When In3Ga21Te10Br2S12 (P31m) (middle pair) is calculated with PBEsol+D3(BJ), the computed occupied-unoccupied gap is 0.000 eV.
We ran DFT (LDA) on a P-on-O substitution (P_O) (3-fold site) in β-AlAgO₂ (site fraction 1/16) and found that its computed occupied-unoccupied gap is 0.093 eV.
When a neutral missing As atom (v_As) (site 2 of 4) in In₆NPAs₄ (C2) (36-atom simulation cell) is calculated with DFT-HSE06, the computed occupied-unoccupied gap is 0.000 eV.
When a neutral missing O atom (Va_O) (site 8 of 10) in V₂NbTaO₁₀ (P1) (28-atom simulation cell) is calculated with TM, the computed occupied-unoccupied gap is 0.332 eV.
When a Nb-on-Zn substitution (Nb_Zn) in ZnTe (site fraction 1/16) is calculated with DFT-HSE06 (remark: doubtful: the k-mesh, or the interpolation on it, may be too coarse), the computed occupied-unoccupied gap is 0.238 eV.
When a Sc-on-Ge substitution (Sc_Ge) in half-Heusler PtTiGe (F4̄3m) (site fraction 1/8) is calculated with DFT-HSE06 (remark: doubtful: the run may have ended in a false, metastable or unconverged electronic or spin state), the computed occupied-unoccupied gap is 0.114 eV.
When ZrFeBr₆ (C2/m) is calculated with DFT-HSE06, the computed occupied-unoccupied gap is 3.320 eV and the largest atomic spin magnetic moment is 3.700 Bohr magnetons.
When Ga substituting for Zn in stannite Cu2ZnGeSe4 (I-42m) (1 in 4) is calculated with DFT-PBEsol, the computed occupied-unoccupied gap is 0.000 eV.
When P substituting for S (next to 2 Ca and 4 Sn) in CaSn3S4 (Cmmm) (1 in 16) is calculated with r²SCAN+SOC, the computed occupied-unoccupied gap is 0.000 eV.
When V substituting for Re in SrReO3 (C2/m) (1 in 6) is calculated with DFT-PBEsol, the computed occupied-unoccupied gap is 0.158 eV.
When an Ir-on-vanadium substitution (Ir_V) in V₂CaO₅ (Pmmn) (site fraction 1/8) is calculated with DFT-PBEsol, the computed occupied-unoccupied gap is 0.109 eV.
We ran DFT-HSE06 on a F-on-O substitution (F_O) (5-fold site) in CrLiRbO₄ (P31c) (site fraction 1/24) (remark: doubtful: the cell's symmetry or starting geometry may have kept it from a lower structure) and found that its computed occupied-unoccupied gap is 2.564 eV.
We ran DFT-PBEsol on a Ni-on-Zr substitution (Ni_Zr) in ZrO₂ (P4₂/nmc) (site fraction 1/8) and found that its computed occupied-unoccupied gap is 0.000 eV.
When a neutral missing Sb atom (v_Sb) (site 2 of 6) in Ga₅InSb₆ (P1) (24-atom simulation cell) is calculated with DFT-HSE06, the computed occupied-unoccupied gap is 0.000 eV.
We ran DFT-PBEsol on a C-on-N substitution (C_N) (4-fold site) in VCa₂N₃ (Cmc2₁) (site fraction 1/18) and found that its computed occupied-unoccupied gap is 0.393 eV.
When a Si-on-N substitution (Si_N) (next to 4 Sc and 2 Y) in InSc₆YN₈ (C2/m) (site fraction 1/16) is calculated with DFT-PBEsol, the computed occupied-unoccupied gap is 0.000 eV.
We ran RS-DDH on Sn substituting for Ga (site 2 of 2) in Ga3BP4 (P-4m2) (1 in 12) and found that its computed occupied-unoccupied gap is 0.000 eV.
We ran DD-RSH-CAM on Ti substituting for Cu in 3R β-CuCNS (R3m) (1 in 16) and found that its computed occupied-unoccupied gap is 2.123 eV, its net spin magnetization integrated over the cell is 3 Bohr magnetons and its largest atomic spin magnetic moment is 1.512 Bohr magnetons.
When Hg substituting for Cu (site 1 of 2) in Cu3AsS4 (Pmn21) (1 in 12) is calculated with DFT-HSE06, the computed occupied-unoccupied gap is 0.000 eV.
When a neutral missing Si atom (v_Si) (site 4 of 7) in Sn₂Ge₃Si₇ (Pm) (24-atom simulation cell) is calculated with DFT-r2SCAN, the computed occupied-unoccupied gap is 0.000 eV.
When the neutral Zn self-interstitial (Znᵢ) in Zn₃CdCsAs₃ (Pmm2) (32-atom simulation cell) is calculated with DFT-HSE06, the computed occupied-unoccupied gap is 0.000 eV.
When an Ag-on-Sn substitution (Ag_Sn) (7-fold site) in Sn₇Ru₃ (Im3̄m) (site fraction 1/28) is calculated with DFT-HSE06, the computed occupied-unoccupied gap is 0.000 eV.
We ran DFT-PBEsol on a neutral I antisite on the Mn site (I_Mn) in MnRb₂I₆ (Fm3̄m) (36-atom simulation cell) and found that its computed occupied-unoccupied gap is 0.000 eV.
We ran DFT (LDA) on AlGa₃NAs₃ (Pm) and found that its computed occupied-unoccupied gap is 0.000 eV.